Simulation summary

When a Mo₃S₄ contact to AlN(0001) is calculated with DFT (r2SCAN), the interface energy is 2.11 J/m².